Calculated properties

Compound, Case, Theory, Remark, "log10 θeq of the intact molecule at 250 °C, neglecting reactions"
amorphous SiO2 with 4.1×10¹⁴ OH/cm², "Mo(CO)6 adsorbed on a full inhibitor layer of 1,3-dimethylimidazol-2-ylidene (bound by IMe + H* → C5H9N2*; 0.7 per nm²), in-plane cell area 1.45 nm², pressure of the gas 10 Pa", transition-state theory on optB88-vdW//r²SCAN+rVV10, not checked against measurements; one patch of a glass that a learned potential made; the slab has a lower form; with estimated vibrations, -6.3